Computed values

When orthorhombic CaZn2S2Se (space group Imm2) is calculated with GGA-PBEsol, the static permittivity is 9.3.
We ran GGA-PBEsol on trigonal Sc2GaN3 (space group P-3m1) and found that its static permittivity is 45.8.